DFT results

Methoxo(methyl)bis(methylcyclopentadienyl)hafnium adsorbed on hydroxylated m-ZrO2(-111) with 4.5 bridging OH/nm² (A = 1.33 nm² per cell) was studied in HSE06-D3(BJ)//r2SCAN+rVV10 (remark: not checked against measurements; includes a rearrangement of the surface), where its energy of molecular adsorption, with negative values meaning bound equals -1.91 eV.